First-principles data

According to r²SCAN on r²SCAN+rVV10 geometries, intact adsorbed Pt(MeCp)Me3 on clean monoclinic HfO2(-111) surface (adsorbed at an areal density of 0.76/nm²) has a vacuum-level shift upon adsorption (vs. the adsorbate-free surface) of -0.82 eV.